* gaseous aluminium trichloride dimer (Al2Cl6), Al atom (bonded to 4 Cl; one of 2 alike), isolated molecule: PBEsol ΔSCF on r²SCAN+rVV10 geometries (remark: its lab check passed, but lacked some of these elements; its calibration, in a metal, may not carry over) Al 2p3/2 binding energy (referenced to the vacuum level, calibrated to one measured line) 82.31 eV